First-principles data

According to DFT-r2SCAN, SrMgAlSn2 (I-4m2, #119) has a plasma frequency of 4.17 eV, a rms Fermi velocity of 7.55 ×10⁵ m/s, a resistivity times mean free path of 23.7 ×10⁻¹⁶ Ω m², a lowest plasma frequency of 3.18 eV, a highest plasma frequency of 5.65 eV and a resistivity times mean free path along best axis of 13.9 ×10⁻¹⁶ Ω m².
According to r2SCAN shifted to the HSE06 gap, CsDy(SO4)2 (P-3, #147) has a refractive index at 589 nm (across c) of 1.56 and a refractive index at 589 nm (along c) of 1.57.
At the DFT-r2SCAN level, YCrSi2 (Cmcm) shows a resistivity times mean free path along worst axis of 77.3 ×10⁻¹⁶ Ω m².
According to DFT-r2SCAN, Ta4NbW4 (I4/mmm, #139) has a resistivity times mean free path along worst axis of 8.71 ×10⁻¹⁶ Ω m².
At the DFT-r2SCAN level, YRhSn2 (Cmcm, #63) shows a colour CIELAB (L*) of 74, a colour CIELAB (a*) of 2, a colour CIELAB (b*) of 4 and a colour CIELAB (C*) of 4.
According to DFT-r2SCAN, Ca2CuF6 (P4_2/mnm, #136) has a density of 3.36 g/cm³.
According to DFT-r2SCAN, LuCoSi (Pnma, #62) has a largest spin moment within a sphere of 0.84 μB, a mean spin splitting in the top 1 eV of filled states of 0.040 eV, a mean spin splitting in the bottom 1 eV of empty states of 0.052 eV and a largest spin polarisation of a current of 14 %.
At the DFT-HSE06 level, Cs3KAu2H6 (P-3m1, #164) shows a calculated band gap of 2.83 eV.
According to r2SCAN+rVV10 shifted to the HSE06 gap, C26H32N2NiO2S4 (P-1, #2) has a refractive index at 589 nm (at 44° from c) of 1.60, a refractive index at 589 nm (at 23° from a) of 1.91 and a refractive index at 589 nm (at 45° from b) of 1.96.
According to DFT-r2SCAN, LiPdGaF6 (P-31c) has a field gradient Vzz (Li) of -0.036 ×10²¹ V/m², a field gradient's asymmetry (Li) of 0.00, a quadrupole coupling size (Li) of 0.035 MHz, a highest NQR line (Li) of 0.017 MHz, a field gradient Vzz (Ga) of 1.00 ×10²¹ V/m² and a field gradient's asymmetry (Ga) of 0.00.
According to DFT-r2SCAN, MoCrGaC (P-6m2, #187) has a quadrupole coupling size (Cr) of 7.24 MHz, a highest NQR line (Cr) of 3.62 MHz, a field gradient Vzz (C) of 0.07 ×10²¹ V/m² and a field gradient's asymmetry (C) of 0.00.
At the DFT-r2SCAN level, Sc2Zr3In3 (Pmmm, #47) shows a formation energy of -0.37 eV/atom.
According to DFT-r2SCAN, Zr6O2N (Pnnm) has a mean interband ε2 from 800 to 2500 nm of 24.
According to DFT-r2SCAN, Cm(IO3)3 (P2_1/c, #14) has a mean Bader basin volume (Cm) of 16.6 Å³, a mean Bader basin volume (I) of 17.8 Å³ and a mean Bader basin volume (O) of 15.3 Å³.
According to DFT-r2SCAN, Ce4Pd12Sn25 (Im-3, #204) has a nearest neighbours (Pd–Sn) of 2.64 Å, a nearest neighbours (Sn–Sn) of 2.98 Å and a nearest neighbours (Ce–Pd) of 3.37 Å.
At the r2SCAN+rVV10 level, C10H14Cl2N8O3 (P-1, #2) shows a calculated band gap of 3.73 eV.
According to r2SCAN+U+rVV10 shifted to the HSE06 gap, RbMnTiCl6 (C2/c) has a refractive index at long wavelengths of 1.71, an electronic permittivity of 2.93, a refractive index at 589 nm of 1.75, a birefringence at long wavelengths of 0.024, a birefringence at 589 nm of 0.032 and an onset of direct absorption at 1 per μm of 2.99 eV.
According to DFT-r2SCAN, Sc6NiIr5 (Cmmm) has a states at the Fermi level of 0.31 per eV per atom.
According to r2SCAN+rVV10, Rb2GeTe3 (C2/m, #12) has a band centre from the valence band top (filled shells, Te 5s) of -10.08 eV, an electrons per atom (filled shells, Te 5p) of 4.6 and a band centre from the valence band top (filled shells, Te 5p) of -1.40 eV.
At the DFT-r2SCAN level, Pd6Ag5Sb (Immm, #71) shows a mean Bader charge (Pd) of -0.20 e, a mean Bader charge (Ag) of 0.10 e and a mean Bader charge (Sb) of 0.69 e.
According to r2SCAN+rVV10 shifted to the HSE06 gap, C2H8Cl2CoN4S2 (Cc, #9) has a refractive index at long wavelengths of 1.74, an electronic permittivity of 3.04, a refractive index at 589 nm of 1.78, a birefringence at long wavelengths of 0.174, a birefringence at 589 nm of 0.192 and a Abbe number of 31.
According to r2SCAN+rVV10, C10H17NO6 (P2_1, #4) has a volume of 7.9 Å³/atom.
According to DFT-r2SCAN, YMgZn (P-62m) has an elastic constant (C11) of 90.2 GPa, an elastic constant (C12) of 31.3 GPa, an elastic constant (C13) of 54.5 GPa, an elastic constant (C33) of 67.1 GPa and an elastic constant (C44) of 58.7 GPa.
According to DFT-r2SCAN, Hf4Zn3Ga (Pmm2, #25) has an electrons per atom (filled shells, Hf 5d) of 3.3, a band centre from the Fermi level (filled shells, Hf 5d) of -1.68 eV, an electrons per atom (filled shells, Zn 3d) of 9.9, a band centre from the Fermi level (filled shells, Zn 3d) of -7.32 eV, an electrons per atom (filled shells, Ga 4s) of 1.2 and a band centre from the Fermi level (filled shells, Ga 4s) of -6.96 eV.
According to r2SCAN+rVV10, NaMg2(SO3)2(OH)·H2O (P-1) has a mean Bader charge (Na) of 0.90 e, a mean Bader charge (Mg) of 1.77 e, a mean Bader charge (H) of 0.62 e, a mean Bader charge (S) of 2.62 e and a mean Bader charge (O) of -1.44 e.
According to DFT-r2SCAN, HoTiGe (P4/nmm, #129) has a states at the Fermi level of 0.38 per eV per atom.
According to DFT-r2SCAN, MnFe3 (Imm2, #44) has a field gradient Vzz (Mn) of 2.42 ×10²¹ V/m², a field gradient's asymmetry (Mn) of 0.64, a quadrupole coupling size (Mn) of 19.3 MHz and a highest NQR line (Mn) of 5.42 MHz.
At the DFT-HSE06 level, RbMnSnBr5 (C2/c, #15) shows a calculated least direct gap of 3.41 eV and a calculated band gap with spin-orbit coupling of 3.15 eV.
According to r2SCAN+rVV10 shifted to the HSE06 gap, AgBiGe2Se6 (C2/c, #15) has a refractive index at long wavelengths of 3.25, an electronic permittivity of 10.6, a refractive index at 589 nm of 3.87, a birefringence at long wavelengths of 0.245, a birefringence at 589 nm of 0.402 and an onset of direct absorption at 1 per μm of 1.53 eV.
At the r2SCAN+rVV10 shifted to the HSE06 gap level, RaCuCmS3 (Cmcm, #63) shows a refractive index at 589 nm (along a) of 2.66, a refractive index at 589 nm (along b) of 2.54 and a refractive index at 589 nm (along c) of 2.68.
At the DFT-r2SCAN level, Ba2Pd6SnSi (C2/m, #12) shows an electrons per atom (filled shells, Sn 5p) of 3.1, a band centre from the Fermi level (filled shells, Sn 5p) of -2.77 eV, an electrons per atom (filled shells, Si 3p) of 2.9 and a band centre from the Fermi level (filled shells, Si 3p) of -3.44 eV.
At the r2SCAN shifted to the HSE06 gap+SOC level, Rb2K2HgBi2 (R-3m) shows a refractive index at 589 nm (across c) of 2.50 and a refractive index at 589 nm (along c) of 4.32.